Calculated properties

monoclinic La6Sn2SbTe3 [C2/m, #12]
functional: r2SCAN+rVV10
volume per atom: 35 Å³/atom